{"compound": "Hf₈CN₇", "space_group": "P2/m", "system": "neutral N vacancy (site 3 of 5), 32-atom simulation cell, with respect to the elemental phases", "method": "r2SCAN", "remark": "doubtful", "formation energy E_f [eV]": 3.78}